Q: What does HSEsol give for the (11-20) 2H-ScCuO2 surface (4.8 Å slab)?
A: The valence band maximum below the vacuum level is 4.81 eV.

Task: estimate the RPBE result for a neutral arsenic-on-gallium antisite (site 2 of 5) in Ga5Al3As8 [P3m1] (supercell size: 48 atoms).
Answer: computed energy separation between the highest filled and lowest empty states 0.403 eV